We ran PBEsol on tetragonal Sc5Co4Pt in P4/mmm, No. 123 and found that its bulk elastic modulus is 130 GPa.